PBEsol gives CoCu2(100) (I4/mmm, tetragonal) (4.9 Å film) a nearest-neighbor distance averaged over all atoms of 2.335 Å, a film thickness (nucleus to nucleus) of 3.674 Å and a minimum atomic pair distance r_min of 2.133 Å.

LDA gives the (010) surface of SnHfS3 (Pnma) (7.4 Å film) a nearest-neighbor distance averaged over all atoms of 2.404 Å, a film thickness (nucleus to nucleus) of 6.820 Å and a minimum atomic pair distance r_min of 2.341 Å.

PBEsol gives TaWN2(100) (Pmn21, orthorhombic) (7.6 Å film) a nearest-neighbor distance averaged over all atoms of 1.973 Å, a film thickness (nucleus to nucleus) of 6.429 Å and a minimum atomic pair distance r_min of 1.902 Å.

PBEsol predicts that In3P2Sb(010) (Imm2, orthorhombic) (6.5 Å film) has a nearest-neighbor distance averaged over all atoms of 2.582 Å, a film thickness (nucleus to nucleus) of 4.759 Å and a minimum atomic pair distance r_min of 2.534 Å.

PBE gives a (001)-cut slab of ScAg2 (about 14 Å thick, with Au for the outermost Ag) a nearest-neighbor distance averaged over all atoms of 2.873 Å, a thickness between the outermost atoms of 11.74 Å and a separation between a replacement atom and the closest atom in the rest of the thin film of 2.841 Å.

LDA predicts that ordered Mg0.5Cd0.5Te(11-20) (P3m1, trigonal) (6.8 Å film) has a nearest-neighbor distance averaged over all atoms of 2.727 Å, a film thickness (nucleus to nucleus) of 4.924 Å and a minimum atomic pair distance r_min of 2.700 Å.

PBE gives rutile vanadium(IV) oxide(001) (5.7 Å film) a nearest-neighbor distance averaged over all atoms of 1.783 Å, a film thickness (nucleus to nucleus) of 4.491 Å and a minimum atomic pair distance r_min of 1.749 Å.

PBE+D3(BJ) gives a 2D form of GaAlO3 (R3m, rhombohedral) (1 layer) a nearest-neighbor distance averaged over all atoms of 1.832 Å, a thickness between the outermost atoms of 4.452 Å and a cell length a of 2.988 Å.

PBEsol gives CoCuAl(110) (F-43m, cubic) (7.7 Å film) a nearest-neighbor distance averaged over all atoms of 2.348 Å, a film thickness (nucleus to nucleus) of 5.670 Å and a minimum atomic pair distance r_min of 2.293 Å.

rev-vdW-DF2 predicts that a 2D form of CuPbO2 (P4mm, tetragonal) (2 layers) has a nearest-neighbor distance averaged over all atoms of 2.054 Å, a thickness between the outermost atoms of 5.946 Å and a mean layer spacing of 4.310 Å.

PBE predicts that HfCoSi(110) (F-43m, cubic) (10.2 Å film) has a nearest-neighbor distance averaged over all atoms of 2.410 Å, a film thickness (nucleus to nucleus) of 8.192 Å and a minimum atomic pair distance r_min of 2.340 Å.

PBEsol gives PtNiTe2(11-20) (R3m, rhombohedral) (3.9 Å film) a nearest-neighbor distance averaged over all atoms of 2.486 Å, a film thickness (nucleus to nucleus) of 3.482 Å and a minimum atomic pair distance r_min of 2.434 Å.

PBEsol predicts that the (110) surface of anatase-type SnO2 (I41/amd) (7.1 Å film) has a nearest-neighbor distance averaged over all atoms of 2.008 Å, a film thickness (nucleus to nucleus) of 6.015 Å and a minimum atomic pair distance r_min of 1.946 Å.

PBE gives yttrium orthochromite(100) (Pnma, orthorhombic) (5.6 Å film) (remark: not the ground state) a nearest-neighbor distance averaged over all atoms of 1.969 Å, a film thickness (nucleus to nucleus) of 4.652 Å and a minimum atomic pair distance r_min of 1.892 Å.

PBEsol gives AgInSn(11-20) (P3m1, trigonal) (6.7 Å film) a nearest-neighbor distance averaged over all atoms of 2.796 Å, a film thickness (nucleus to nucleus) of 4.979 Å and a minimum atomic pair distance r_min of 2.763 Å.

PBEsol predicts that the (100) surface of Zn2Sn2GeO8 (C2/m) (5.2 Å film) has a nearest-neighbor distance averaged over all atoms of 1.928 Å, a film thickness (nucleus to nucleus) of 3.305 Å and a minimum atomic pair distance r_min of 1.871 Å.

PBEsol gives the (11-20) surface of NaBeAs (P63/mmc) (5.7 Å film) a nearest-neighbor distance averaged over all atoms of 2.359 Å, a film thickness (nucleus to nucleus) of 4.185 Å and a minimum atomic pair distance r_min of 2.058 Å.

PBE gives gamma-tellurium(IV) oxide(001) (17.6 Å film) a nearest-neighbor distance averaged over all atoms of 1.892 Å, a film thickness (nucleus to nucleus) of 17.32 Å and a minimum atomic pair distance r_min of 1.815 Å.

PBEsol predicts that NbWO4(010) (Cmmm, orthorhombic) (14.1 Å film) has a nearest-neighbor distance averaged over all atoms of 1.963 Å, a film thickness (nucleus to nucleus) of 13.74 Å and a minimum atomic pair distance r_min of 1.869 Å.

PBEsol predicts that the (110) surface of In2PAs (I-42d) (8.4 Å film) has a nearest-neighbor distance averaged over all atoms of 2.548 Å, a film thickness (nucleus to nucleus) of 6.929 Å and a minimum atomic pair distance r_min of 2.514 Å.

PBE+D3(BJ) predicts that a 2D form of ordered Zr0.5Ti0.5Se2 (P2/m, monoclinic) (1 layer) has a nearest-neighbor distance averaged over all atoms of 2.591 Å, a thickness between the outermost atoms of 3.212 Å, a cell length a of 3.623 Å and a lattice parameter b of 6.277 Å.

PBE gives the (110) surface of Li2ClF (P4/mmm) (7.2 Å film) (remark: doubtful: the cells may differ in a second way, such as a distortion that only some of them made, so their differences needn't come from the stated change) a nearest-neighbor distance averaged over all atoms of 2.150 Å, a film thickness (nucleus to nucleus) of 5.345 Å and a minimum atomic pair distance r_min of 1.909 Å.

PBE predicts that RhPtAl2(110) (P4/mmm, tetragonal) (4.4 Å film) has a nearest-neighbor distance averaged over all atoms of 2.559 Å, a film thickness (nucleus to nucleus) of 2.162 Å and a minimum atomic pair distance r_min of 2.539 Å.

PBEsol predicts that TiAu2(110) (I4/mmm, tetragonal) (7.2 Å film) has a nearest-neighbor distance averaged over all atoms of 2.756 Å, a film thickness (nucleus to nucleus) of 4.821 Å and a minimum atomic pair distance r_min of 2.735 Å.